First-principles data

Crystal  Space group  Functional  Result
Ca2Ni3RhAs4  P-4m2  DFT-r2SCAN  nearest-neighbour bond length d(Ni–As) 2.33 Å; nearest-neighbour bond length d(Rh–As) 2.48 Å; nearest-neighbour bond length d(Ca–As) 3.12 Å
Mn2Rh5SnB2  P4/mbm  DFT-r2SCAN  nearest-neighbour bond length d(Rh–B) 2.14 Å; nearest-neighbour bond length d(Rh–Sn) 2.66 Å; nearest-neighbour bond length d(Mn–B) 2.70 Å
Zn2In3Ga7  P2/m  DFT-r2SCAN  nearest-neighbour bond length d(Zn–Ga) 2.47 Å; NN Ga–Ga separation 2.51 Å; nearest-neighbour bond length d(In–Ga) 2.78 Å; nearest-neighbour bond length d(Zn–In) 3.12 Å
La2RhTe  P21/m  r2SCAN+rVV10  nearest-neighbour bond length d(La–Rh) 2.87 Å; nearest-neighbour bond length d(La–Te) 3.29 Å
Na4CaGe2Se6  C2  r2SCAN+rVV10  nearest-neighbour bond length d(Ge–Se) 2.36 Å; nearest-neighbour bond length d(Na–Se) 2.94 Å; nearest-neighbour bond length d(Ca–Se) 2.96 Å
K2Co3O6  C2  r2SCAN+U  nearest-neighbour bond length d(Co–O) 1.89 Å; nearest-neighbour bond length d(K–O) 2.63 Å
TmYAg2Te4  Cmm2  r2SCAN+rVV10  nearest-neighbour bond length d(Ag–Te) 2.87 Å; nearest-neighbour bond length d(Tm–Te) 2.98 Å; nearest-neighbour bond length d(Y–Te) 3.03 Å
UCo6Ge6  P6/mmm  DFT-r2SCAN  NN Ge–Ge separation 2.39 Å; nearest-neighbour bond length d(Co–Ge) 2.43 Å; nearest-neighbour bond length d(U–Ge) 2.71 Å
YZnAl2  Cmcm  DFT-r2SCAN  nearest-neighbour bond length d(Zn–Al) 2.51 Å; nearest-neighbour bond length d(Y–Zn) 3.04 Å
Tl3YI6  C2  r2SCAN+rVV10  nearest-neighbour bond length d(Y–I) 3.03 Å; nearest-neighbour bond length d(Tl–I) 3.38 Å
ZnCoO(PO4)  P-1  r2SCAN+U  nearest-neighbour bond length d(P–O) 1.51 Å; nearest-neighbour bond length d(Co–O) 1.83 Å; nearest-neighbour bond length d(Zn–O) 1.94 Å
YZr2As3  Immm  DFT-r2SCAN  nearest-neighbour bond length d(Zr–As) 2.74 Å; nearest-neighbour bond length d(Y–As) 2.79 Å